Calculated properties

* Ba4Zn3Ge5 [P-6m2]: r²SCAN average Bader volume of Ba 28.7 Å^3, average Bader volume of Zn 21.7 Å^3, average Bader volume of Ge 30.8 Å^3
* tetragonal Ti5Rh4Cu [P4/mmm]: r²SCAN average Bader volume of Ti 9.8 Å^3, average Bader volume of Rh 20.1 Å^3, average Bader volume of Cu 17.1 Å^3
* orthorhombic Nb4BC2 [Cmcm]: r²SCAN average Bader volume of Nb 13.0 Å^3, average Bader volume of B 13.6 Å^3, average Bader volume of C 11.3 Å^3
* W5O11(PO4)2 [P21]: r2SCAN+U average Bader volume of W 8.9 Å^3, average Bader volume of P 2.7 Å^3, average Bader volume of O 15.3 Å^3
* W2MoSe6 [P-6m2]: r2SCAN+rVV10 average Bader volume of W 14.2 Å^3, average Bader volume of Mo 13.8 Å^3, average Bader volume of Se 24.9 Å^3
* GaNbO4 [Pnc2]: r²SCAN average Bader volume of Ga 7.1 Å^3, average Bader volume of Nb 9.0 Å^3, average Bader volume of O 11.9 Å^3
* Ti6IrGe2 [P-62m]: r²SCAN average Bader volume of Ti 12.0 Å^3, average Bader volume of Ir 26.9 Å^3, average Bader volume of Ge 24.2 Å^3
* La2Ir2Cu [Immm]: r²SCAN average Bader volume of La 21.0 Å^3, average Bader volume of Ir 24.4 Å^3, average Bader volume of Cu 16.1 Å^3